First-principles data

crystal, symmetry, case, measured, theory, result
ZnSiN2, R3m, "+1.5% biaxial strain in the (0001) plane, other dimensions held", -, r2SCAN+D4, "hole mass (harmonic mean over directions) 0.646 m_e; energy relative to the unstrained cell 6.607 meV/atom; mean in-plane stress, positive in tension 6.860 GPa"
gallium nitride, -, -0.8% biaxial strain in the (11-20) plane, "unstrained GaN (P63mc): density 6.15 g/cm³ (298 K); unstrained GaN (hexagonal, P63mc): a = 3.189, c = 5.185 Å", PBEsol, lattice constant a 3.168 Å; lattice constant c 5.144 Å; density 6.179 g/cm³; mean distance to the nearest neighbour 1.938 Å; shortest distance from N to its first shell of neighbours 1.938 Å; longest distance from N to its first shell of neighbours 1.943 Å